r²SCAN predicts that NaVO<sub>2</sub> [C2/m] has a theoretical VBM–CBM gap of 0.43 eV.

an optimally tuned hybrid with spin-orbit coupling predicts that potassium iodate [R3c] has a theoretical VBM–CBM gap of 4.90 eV. In the lab, KIO3 (P1) shows an optical gap of 4.02 eV (single crystal, 298 K, optical absorption edge).

GGA-PBE gives HgCd2I6 [I-42m] a theoretical VBM–CBM gap of 2.13 eV.

HSE06 predicts that NaBa<sub>2</sub>Te<sub>3</sub> [C2/m] has a theoretical VBM–CBM gap of 1.21 eV.

HSE06 gives Ga<sub>3</sub>O<sub>3</sub>(PO<sub>4</sub>) [R3m] a theoretical VBM–CBM gap of 5.43 eV.

HSE06 predicts that CsRhF<sub>4</sub> [I4/mcm] has a theoretical VBM–CBM gap of 2.55 eV.

evGW0 predicts that Ca(HSO<sub>4</sub>)<sub>2</sub>·H<sub>2</sub>O [C2] has a theoretical VBM–CBM gap of 10.19 eV.

HSE06 predicts that Mg<sub>5</sub>TeO<sub>6</sub>(TeO<sub>3</sub>)<sub>2</sub> [R3] has a theoretical VBM–CBM gap of 4.86 eV.

r²SCAN gives LiCoF4 [P21/c] a theoretical VBM–CBM gap of 1.35 eV.

HSE06 predicts that Y<sub>2</sub>Mg<sub>3</sub>N<sub>4</sub> [P3m1] has a theoretical VBM–CBM gap of 2.35 eV.

r2SCAN+U+rVV10 predicts that Cs<sub>2</sub>CuMnBr<sub>6</sub> [Cmc2<sub>1</sub>] has a theoretical VBM–CBM gap of 0.30 eV.

r2SCAN+rVV10 gives Rb<sub>5</sub>Au<sub>3</sub>O<sub>2</sub> [Pbam] a theoretical VBM–CBM gap of 1.11 eV.